Simulation summary

Q: What does HSE06 give for FeCO3 (space group C2/c)?
A: The theoretical energy band gap is 3.88 eV.

Q: What does r2SCAN give for Ca3AlN (space group Pm-3m)?
A: The mean Bader basin volume V_Bader of Ca is 15.1 Å3, the mean Bader basin volume V_Bader of Al is 51.2 Å3 and the mean Bader basin volume V_Bader of N is 20.9 Å3.

Q: What does r²SCAN + spin-orbit coupling give for umbite (K2ZrSi3O9·H2O)?
A: The spin-splitting energy ΔE (VB) is 0.00 meV and the energy separation of the spin-split conduction bands is 0.00 meV.

Q: What does r2SCAN give for Hf5ZrC6 (space group C2/m)?
A: The theoretical energy band gap is 0.00 eV.

Task: estimate the r2SCAN result for Pd5Sb2Te2 (space group C2/m).
Answer: theoretical energy band gap 0.00 eV

Task: estimate the r2SCAN result for Ba2MnPt3Sn4 (space group P-4m2).
Answer: mean Bader effective charge Q_B of Ba 1.29 e, mean Bader effective charge Q_B of Mn 0.47 e, mean Bader effective charge Q_B of Pt -1.29 e and mean Bader effective charge Q_B of Sn 0.21 e

Q: What does r2SCAN give for SrCu4In2 (space group I4/mcm)?
A: The plasma frequency ω_p is 4.44 eV, the RMS Fermi velocity is 5.62 ×10⁵ m/s, the bulk resistivity × electron mean free path is 15.0 ×10⁻¹⁶ Ω m², the minimum plasma energy ħω_p is 4.20 eV, the largest principal value of ω_p is 4.88 eV and the resistivity × MFP along the best axis is 11.6 ×10⁻¹⁶ Ω m².

Q: What does r2SCAN give for TiNi2Zn (space group Fm-3m)?
A: The stiffness coefficient c11 is 216 GPa, the stiffness coefficient c12 is 161 GPa and the stiffness coefficient c44 is 104 GPa.

Task: estimate the r²SCAN+U result for Mg14CoAlO16 (space group Pmmm).
Answer: dE_g/dP 40.3 meV/GPa, theoretical volumetric deformation potential of the energy gap -6.80 eV, normalized volume derivative of the magnetic moment, (V/M)(dM/dV) -0.01 and bulk modulus B 169 GPa

Q: What does r2SCAN give for CrNiIr2 (space group Pmmm)?
A: The formation energy per atom is -0.10 eV per atom.

Q: What does r²SCAN+rVV10 give for PuIBrCl (space group Imm2)?
A: The energy above the convex hull is 64 meV per atom, the cohesive energy is 3.88 eV per atom, the mass per unit volume is 5.50 g/cm³ and the SOC-corrected formation energy is -1.862 eV per atom.

Q: What does r²SCAN+rVV10 give for AlGeSe (space group R-3m)?
A: The closest Ge–Ge contact distance is 2.40 Å, the nearest-neighbour Al–Ge distance is 2.44 Å and the nearest-neighbour Al–Se distance is 2.47 Å.

Task: estimate the r²SCAN+rVV10 result for La2YZrO (space group P4/mmm).
Answer: mean Bader basin volume V_Bader of La 27.6 Å3, mean Bader basin volume V_Bader of Y 20.1 Å3, mean Bader basin volume V_Bader of Zr 37.1 Å3 and mean Bader basin volume V_Bader of O 12.6 Å3

Q: What does r2SCAN give for LaCrS3 (space group Pnma)?
A: The stiffness coefficient c11 is 125 GPa, the stiffness coefficient c12 is 56.7 GPa, the stiffness coefficient c13 is 71.3 GPa, the stiffness coefficient c22 is 173 GPa, the stiffness coefficient c23 is 49.4 GPa and the stiffness coefficient c33 is 160 GPa.

Q: What does r²SCAN+rVV10 give for AuInSe2 (space group P42/m)?
A: The Pugh's ductility index (B/G) is 2.61, the longitudinal sound velocity is 1.95 km s⁻¹, the transverse acoustic velocity is 0.98 km s⁻¹, the mean sound speed is 1.10 km s⁻¹, the Debye temperature (Θ_D) is 105 K and the minimum lattice thermal conductivity is 0.22 W/m-K.

Q: What does r2SCAN give for HfTiZnGa (space group I-4m2)?
A: The shear modulus G is 62.3 GPa, the Young's modulus is 159 GPa, the Poisson ratio (ν) is 0.28, the mass per unit volume is 9.00 g/cm³, the bulk modulus B is 119 GPa and the universal elastic anisotropy (A_U) is 0.96.